## Ni₅Y₂Si₂ (P4/mmm, tetragonal)
r²SCAN results
B0: 134 GPa

## HgLi₂SiSSe₃ (Cm, monoclinic)
PBEsol results
B0: 39 GPa

## CrKRb₂I₆ (P-3m1, trigonal)
SevenNet-l3i5 (machine-learned potential) results
B0: 5 GPa

## Sr2PtAuZn12 (I4/mmm)
r²SCAN results
B0: 67 GPa

## Zn₂Au₂Sr (P4/nmm, tetragonal), constrained to the SrAu₂Al₂ lattice
MACE-MPA-0 (machine-learned potential) results
B0: 60 GPa

## Pb₂Ir (Fm-3m, cubic)
PBEsol results
B0: 102 GPa

## TlBiAg₂Se₄ (C2/m, monoclinic)
PET-OMat-S (machine-learned potential) results
B0: 55 GPa

## Ti₂ZrHfAs₂ (Cmmm, orthorhombic)
MACE-MPA-0 (machine-learned potential) results
B0: 162 GPa

## BaSe (P6₃/mmc, hexagonal)
LDA results
B0: 42 GPa
experimental value: BaSe (Fm-3m): bulk modulus = 43 GPa (high-pressure x-ray diffraction)

## BaSrO4 (C2/m), at 12 GPa
PBEsol results
B0: 137 GPa

## Cd₂Sn₂S₃Se (P4/mmm, tetragonal)
MACE-MPA-0 (machine-learned potential) results
B0: 53 GPa

## GeSnTe₂ (P4/mmm, tetragonal)
LDA results
B0: 55 GPa

## AgAu (R-3m, rhombohedral)
BEEF-vdW results
B0: 96 GPa

## Sn₄SSe₂Te (P4/mmm, tetragonal)
SG4 results
B0: 55 GPa

## RhCo₃Ir₂ (Pmm2, orthorhombic)
MACE-MPA-0 (machine-learned potential) results
B0: 258 GPa

## Ni₅Pd₂Co (Cmmm, orthorhombic)
PET-OMat-S (machine-learned potential) results
B0: 179 GPa

## NpCs₂Cl₆ (Fm-3m, cubic)
MACE-MPA-0+D3(BJ) (machine-learned potential) results
B0: 10 GPa

## K2AgCl (Cmcm)
r²SCAN results
B0: 15 GPa

## ZrW₃S₇Te (P3m1, trigonal)
GFN1-xTB (tight binding) results
remark: doubtful: it relaxed to a cell whose proportions differ from the given one's by over 8%
B0: 63 GPa

## Ti₃HfP₂ (I4mm, tetragonal)
PET-OMat-S (machine-learned potential) results
B0: 149 GPa

## Lu2Ni2O7 (Fd-3m)
PET-OMAD-S (machine-learned potential) results
B0: 262 GPa

## ZrHfN₂O (I4mm, tetragonal)
PBEsol results
B0: 161 GPa

## Ni₂PtSi₄ (R-3m, rhombohedral)
GFN1-xTB (tight binding) results
B0: 86 GPa

## AgTa₃ (Pm-3n, cubic)
r²SCAN results
B0: 195 GPa

## TlRb₂Br₃ (Immm, orthorhombic), constrained to the K₂TlBr₃ lattice
PBEsol results
B0: 24 GPa

## Y₂SSe₂ (R3m, rhombohedral)
rev-vdW-DF2 results
B0: 32 GPa

## SC16 GaAs (Pa-3)
r²SCAN results
B0: 67 GPa
experimental value: GaAs (cubic, F-43m): bulk modulus = 75 GPa

## Zr₂Lu₂S₇ (Fd-3m, cubic), constrained to the La₂Zr₂S₇ lattice
r²SCAN results
B0: 61 GPa

## BeHgMgS3 (Imm2)
MACE-MPA-0 (machine-learned potential) results
B0: 60 GPa

## Zn₂CdMgSe₂S₂ (Cm, monoclinic)
r²SCAN results
B0: 61 GPa

## Al₄NiPtAgRh (Pmmm, orthorhombic)
PBEsol results
B0: 169 GPa

## InRhRuTi (F-43m, cubic)
PET-OMat-S (machine-learned potential) results
B0: 183 GPa